FeCoNi2 [No. 25], +0.5% uniaxial strain along [001]; GGA-PBE; magnetization M 1.43 μB/atom
tetragonal perovskite PbVO3, spins alternating (110) planes; PBE+D3(BJ); magnetization M 0.00 μB/atom
FeCoNi2B2 [No. 42]; GGA-PBE; magnetization M 0.54 μB/atom
Fe5Co4Pd [P4/m], -2.4% uniaxial strain along [110]; GGA-PBEsol; magnetization M 2.06 μB/atom